Formula; System; Functional; Remark; Fermi-level-referenced Si 2p binding energy (calibrated with one measured line) [eV]
TiN(001)/a-Al2O3/TiN(001) MIM structure with 5.2 added oxygen atoms per nm²; "added Si atom (bonded to 5 O at 1.71 to 1.84 Å; 2.2 Å into the amorphous Al2O3 from the electrode's outer plane) at Si on Al's site (2.2 Å into the amorphous Al2O3 from the electrode's outer plane) in a stack"; r2SCAN ΔSCF; "atoms' shifts narrowly missed their lab check; one small model of the interface; the stack has a lower, rebuilt form; the oxide's binding energies are probably too high"; 102.86